DFT results

Crystal & Case & Theory & Remark & Absolute vacuum-level difference between the two surfaces [eV] \\
\hline
substrate-free GeO2 film (tetragonal rutile, P42/mnm) with (101) orientation and 6 layers of cations & 2 adsorbed HCl per face in a 2×1 cell (46 Å²) & LDA on r2SCAN+rVV10 geometries & not checked against measurements; sensitive to the arrangement of H & 0.00 \\
freestanding (001)-oriented tetragonal Hf0.5Zr0.5O2 (P42/nmc) thin film with a thickness of 6 cation layers & Miller indices referred to a 3.6 × 3.6 × 5.2 Å cell, alternating Hf and Zr planes, 2 HF adsorbed per 26 Å² cell on each surface & LDA on r2SCAN+rVV10 geometries & not checked against measurements; it may have no barrier to the lower form; sensitive to the arrangement of H; only metastable & 0.00 \\